Calculated properties

amorphous form of InGaZnO$_4$, O atom (bonded to 2 In and 1 Ga; 3.06 Å from the defect) at interstitial H (charge -1; as a hydroxyl; nearest metals Zn at 2.4 Å, Zn at 2.6 Å, In at 2.8 Å, In at 2.8 Å and In at 2.9 Å) by HSE06 on r²SCAN geometries (remark: such values missed their lab check; a learned potential made the glass; it may ionize in a larger cell; metals trap two of the electrons, and in HSE06 such forms are almost never as stable as charge +1) → ¹⁷O quadrupole coupling constant (C_Q) 5.25 MHz